compound  space group  case  method  remark  result
V5Si  Cmmm  (010) surface, 12.2 Å film  DFT (PBEsol)  -  DOS within ~0.2 eV of E$_{F}$ 1.209 states/eV per atom
tetragonal Ti$_{3}$RhZn$_{2}$  P4mm, #99  -  HSE06 hybrid DFT  -  DOS within ~0.2 eV of E$_{F}$ 0.412 states/eV per atom
hexagonal Mn$_{2}$Ge  P6$_{3}$/mmc, #194  (10-10) slab, 14.2 Å thick  HISS  -  net spin moment 2.44 μB/atom
orthorhombic MgSnO$_{2}$  Ama2, #40  (010) slab, 9.3 Å thick  r2SCAN+rVV10  -  ionization potential (IP) 4.48 eV
trigonal Ba$_{4}$Ir$_{2}$O$_{9}$  P-3m1, #164  bromine-for-oxygen substitution (5-fold site), 1 of 18 replaced  DFT-LDA  doubtful: it includes the strain energy of another functional's geometry  substitution energy E$_{sub}$ 1.36 eV
tetragonal V$_{2}$CrCo  P4/mmm, #123  -  PET-OMat-S (machine-learned potential)  -  elastic stiffness coefficient c$_{44}$ 58.82 GPa; Poisson's ratio (Voigt–Reuss–Hill average) 0.345; longitudinal acoustic velocity (polycrystalline average) 6.358 km/s; polycrystalline transverse sound velocity 3.093 km/s; elastic-constant Debye temperature T$_{D}$ 450.3 K
monoclinic InGa$_{3}$N$_{2}$As$_{2}$  Pm, #6  neutral arsenic-on-nitrogen antisite (next to 3 Ga and 1 In), 32-atom supercell, referenced to the pure elements  r2SCAN meta-GGA  -  formation energy -0.98 eV
hexagonal InGaS$_{2}$  P6$_{3}$mc, #186  neutral gallium-site vacancy, supercell size: 32 atoms  HSEsol  -  theoretical gap between the highest occupied and lowest unoccupied levels 0.000 eV
β-Ge$_{3}$N$_{4}$  -  silver-for-germanium substitution, doped with 5.56% silver  r2SCAN meta-GGA  -  net spin magnetization integrated over the cell 3 μ_B; highest spin magnetic moment among all atomic sites 0.610 μ_B
HfNbSn  I4/mmm  (100) surface, 8.0 Å film  r2SCAN+SOC  -  DOS within ~0.2 eV of E$_{F}$ 1.107 states/eV per atom
tetragonal InGa$_{2}$AlP$_{4}$  I-4, #82  neutral aluminum-site vacancy, supercell size: 40 atoms  r2SCAN meta-GGA  -  net spin magnetization integrated over the cell 3 μ_B; highest spin magnetic moment among all atomic sites 0.346 μ_B
rhombohedral Ir$_{3}$Cu$_{2}$  R-3m, #166  (0001) slab, 10.7 Å thick  r2SCAN+SOC  doubtful: it includes the strain energy of another functional's geometry  surface formation energy 2.22 J/m2